Simulation summary

According to rev-vdW-DF2, SiHI2 on tetragonal MoSi2(112), Si-terminated, precovered with (CH3)3CN (2.4 nm⁻²) (1.65 nm² surface supercell) has a shortest bond from adsorbate Si to surface Si of 2.40 Å, a I-Si bond length within the adsorbate of 2.52 Å and a Si-H bond length within the adsorbate of 1.50 Å.
According to HSE, the Sc_Ga–N_i complex in hexagonal GaN (charge +2, spin 1/2, about Cs symmetry, nucleus: Ga with 4 N at 1.91 to 2.01 Å, 4.54 Å from the atom with the most spin, mean of 2 alike) has a net spin on the atom (in its Voronoi cell) of 0.002 electrons, a net p spin on the atom (in its PAW sphere) of 0.001 electrons and a net d spin on the atom (in its PAW sphere) of 0.001 electrons.
At the DD-r2SCAN level, the C_Si–Cl_i complex in diamond cubic Si (spin state with total moment 0 μB for defect charge +1 and 1 μB for defect charge 0) (remark: from an extrapolated curve; such barriers missed their lab check, and real ones can be far lower) shows a classical capture barrier from the configuration-coordinate curves (electron capture at charge +1) of 0.04 eV, a Marcus capture barrier (electron capture at charge +1) of 0.01 eV and a Marcus capture barrier (hole capture at charge 0) of 0.58 eV.
According to RPBE//r2SCAN+rVV10, the removal of one surface atom as Rh(g) on initially unpassivated rhodium (111) surface with iodine adsorbed to an areal density of 1.3 atoms/nm² (surface unit cell of 0.75 nm²) (remark: not checked against measurements; an upper bound; its electronic state is in doubt; r2SCAN+rVV10's magnetism here may be an artefact) has a removal energy (at the easiest site found, with any ligands taken from the surface) of 6.02 eV.
At the HISS level, a Ge dangling bond (backed by two Si and one Ge) near the interface of SiO2 on relaxed Si0.25Ge0.75(001) (0.9 Å into the Si0.25Ge0.75 from interface 1, total charge -1, reaction: Ge-H + H in a bond of the channel → bare Ge + H2) (remark: one path at one site in one model; the bonds that change differ from those named; the same calculation in HSE06 missed its lab check) shows a forward barrier of 0.58 eV, a reverse barrier of 0.92 eV and a reaction energy (final less initial state) of -0.34 eV.
According to RPBE, Mg diffusion along the symmetrical [1-10] tilt boundary (Σ = 3, (111) boundary plane) in body-centred cubic Mo (remark: the same calculation in r2SCAN missed its lab check) has a segregation energy from its most stable site in bulk Mo (negative if bound) of -0.56 eV.
According to HISS + transition-state theory with a kT/h prefactor, Si_2O≡Si dangling bond near the Si(001)/HfSiO4 interface (0.7 Å into the Si from interface 1, the upper (001) face of Si against HfSiO4, total charge -1, reaction: Si-H + H in a bond of the channel → bare Si + H2) (remark: one path at one site in one model; the bonds that change differ from those named; the same calculation in HSE06 missed its lab check) has a log10 of the zero-point-corrected reverse rate per second (at 125 °C) of 9.5 and a log10 of the zero-point-corrected reverse rate per second (at 400 °C) of 11.1.
According to r2SCAN-D4//ωB97X-D3(BJ), the gas-phase ion-pair formation e⁻ + Sn(tBu)(NMe2)2 → Sn(tBu)(NMe2)⁻ + NMe2⁺ (rearranged) + e⁻ (remark: not checked against measurements) has a thermochemical threshold energy at 0 K of 6.42 eV.
According to r2SCAN+rVV10//rev-vdW-DF2, the elementary step HI* → H* + I* on O/Ru(0001) (O precoverage 11.8 nm⁻²) (1.02 nm² surface supercell) (remark: the same calculation in rev-vdW-DF2 missed its lab check on clean surfaces' barriers; the saddle is mainly another motion than the bond's breaking) has an activation barrier from the adsorbed reactant of 0.24 eV and a reverse activation barrier from the separately adsorbed products of 1.23 eV.
According to GGA-PBEsol, zinc replacing gold at the 60-degree (1/2)⟨110⟩ dislocation in Au in Fm-3m, #225 (1/2⟨110⟩(111) slip system, dislocation line along ⟨110⟩, one defect every 8.7 Å along the dislocation) has a distance from Zn to its nearest atom (at the core) of 2.68 Å, a Löwdin charge of Zn (at the core) of 0.85 e, a distance of its best site from the core's centre of 3.5 Å and an excess Voronoi volume of its best site in the clean core of -1.3 %.
According to r2SCAN+rVV10, the etch step (*Ge)2Ge(OH)2 + H2O(g) → (*Ge)Ge(OH)3 + *GeH (H2O breaking the Ge-Ge back bond; once the site has reacted with 1 H2O) on Ge(111) with a single hydrogen atom chemisorbed on each first-layer germanium atom (1.25 nm² supercell) (remark: this method missed its lab check on barriers) has an activation barrier (from the adsorbed state) of 1.56 eV, a transition-state energy (relative to the separated reactants) of 1.07 eV and a reverse barrier of 0.87 eV.
At the r²SCAN level, interstitial S in Ru2Al3 in I4/mmm (most stable site, S next to 2 Al and 4 Ru, S taken from S2 gas) (remark: not checked against measurements) shows a solution energy (without zero-point energy) of 1.66 eV and a solution energy (with zero-point energy) of 1.71 eV.
According to r²SCAN, a Ga atom (bonded to 4 O; 3.33 Å from the defect) at an O vacancy (charge +2; the missing O was bonded to 3 Ga; nearest metals Ga at 2.2 Å, Ga at 2.5 Å, Ga at 2.6 Å, Ga at 3.1 Å and Zn at 3.1 Å) in amorphous GaZnO_x (Ga/Zn = 5/1) (remark: not checked against measurements; a learned potential made the glass; without the cell's charged background, about 0.2 eV higher per unit of positive charge; with the core hole its sign may differ) has an initial-state Ga 1s binding-energy shift (relative to its element's mean in the defect-free film) of 0.38 eV and an initial-state Ga 1s binding-energy shift (relative to the same atom without the defect) of 0.23 eV.
According to r2SCAN+rVV10, the band of the umbrella of CH3 bonded to N (mixed with the antisymmetric deformation of CH3 bonded to N; 3 modes per cell) at the reacting site before the step NMe2* + H* → HNMe2 (earlier: HNMe2 dissociates at a bond to H) on clean (111) surface of iridium (1.0 nm² supercell) has a share of the named motion in the band of 67 %.
According to HSE, the Ca_Al–Mg_Al complex in wurtzite AlN in P63mc, #186 (charge -1, spin 1/2, about Cs symmetry, nucleus: Al with 4 N at 1.87 to 1.90 Å, 4.5 Å from the atom with the most spin, mean of 2 alike) (remark: rough, as it's sensitive to the k-mesh; the isotropic part lacks core polarization) has an isotropic ²⁷Al hyperfine coupling a of 3.41 MHz and an axial ²⁷Al hyperfine coupling b (A∥ = a + 2b) of 1.43 MHz.
At the r2SCAN+rVV10 level, a surface Cu atom (bonded to 9 Cu, and to C of the adsorbate; 0.2 Å above the adsorbate-free surface's top heavy atom) beside the adsorbed product of the step Cu(acac)2 → Cu(acac)* + acac* on bare Cu(111) (coverage 1.14 per nm²) (remark: the product may have lower forms) shows a shortest bond length Cu-Cu of 2.50 Å, a longest bond length Cu-Cu of 2.63 Å and a bond length Cu-C (to the adsorbate) of 2.25 Å.